Task: estimate the r²SCAN result for magnesium orthogermanate (Imma).
Answer: electric field gradient (EFG) Vzz at germanium nuclei -10.1 ×10²¹ V/m², asymmetry parameter η of the Ge EFG tensor 0.29, Ge NQCC (absolute value) 47.8 MHz and highest nuclear quadrupole resonance frequency of germanium 7.92 MHz

Task: estimate the r²SCAN+rVV10 result for C18H8N4Se2Te2 (P-1).
Answer: reflectance (λ = 450 nm) 12 %, reflectance (λ = 550 nm) 12 %, reflectance (λ = 633 nm) 25 % and reflectance (λ = 650 nm) 24 %

Task: estimate the r²SCAN result for Cr3InTe3 (P63/m).
Answer: mean atomic volume 26.0 Å³ per atom

Task: estimate the r²SCAN+U result for Nb2Ti3Cr3O16 (P1).
Answer: density-of-states mass of conduction electrons 6.4 mₑ, Nc at 300 K 4e+20 per cm³, energy offset of the next same-spin conduction band 1.67 eV, opposite-spin CB edge relative to the overall CB minimum 1.58 eV, hole effective mass 6.3 mₑ and hole DOS effective mass 3.8 mₑ

Q: What does HSE06 give for PuYNaBr6 (P-31c)?
A: The computed Eg (direct) is 1.46 eV.

Q: What does r²SCAN+rVV10 give for Ac4CoBr5 (Immm)?
A: The ⟨V_Bader⟩(Co) is 31.7 Å^3, the ⟨V_Bader⟩(Ac) is 29.7 Å^3 and the ⟨V_Bader⟩(Br) is 38.3 Å^3.

When SnAlCuSe4 (tetragonal) is measured, the band gap is 1.9 eV.
Q: What does r²SCAN + SOC give for SnAlCuSe4 (Imma)?
A: The r²SCAN energy gap with spin-orbit interaction is 0.30 eV.

Q: What does r²SCAN give for SnInPdRh (F-43m)?
A: The nearest-neighbour Pd–In distance is 2.82 Å, the nearest-neighbour Rh–In distance is 2.82 Å and the nearest-neighbour Rh–Sn distance is 2.82 Å.

Q: What does r²SCAN give for AlPd2Y2 (C2/c)?
A: The nearest-neighbour Pd–Al distance is 2.60 Å and the nearest-neighbour Y–Pd distance is 2.94 Å.

Task: estimate the r²SCAN result for NbPd6Te (P4/mmm).
Answer: electric field gradient (EFG) Vzz at niobium nuclei 0.54 ×10²¹ V/m², asymmetry parameter η of the Nb EFG tensor 0.00, Nb NQCC (absolute value) 4.14 MHz, highest nuclear quadrupole resonance frequency of niobium 0.690 MHz, electric field gradient (EFG) Vzz at tellurium nuclei -2.13 ×10²¹ V/m² and asymmetry parameter η of the Te EFG tensor 0.00

Q: What does HSE06 give for FeMn2F8 (I-42m)?
A: The computed energy band gap is 0.00 eV.

Q: What does r²SCAN+rVV10 give for PtLaCl (R-3m)?
A: The mean atomic volume is 26.6 Å³ per atom.

Q: What does HSE06 give for Li2MgMnBr6 (R3)?
A: The computed energy band gap is 4.82 eV.

Q: What does r²SCAN+U give for Ba2CmMoO6 (P-1)?
A: The nearest-neighbour Mo–O distance is 1.91 Å, the Cm–O nearest-neighbor distance is 2.30 Å and the nearest-neighbour Ba–O distance is 2.77 Å.

Task: estimate the r²SCAN+rVV10 result for VU2Se6 (C2/m).
Answer: Fermi-level density of states g(EF) in the presence of SOC 0.27 per eV per atom

Measurements on ZnNa2Si2O6 (zinc chkalovite, Fdd2) find a density of 3.1 g/cm³.
Q: What does r²SCAN give for ZnNa2Si2O6 (C2/c)?
A: The E_hull is 13 meV per atom, the crystal binding energy relative to isolated atoms is 5.26 eV atom⁻¹ and the density is 3.03 g/cm^3.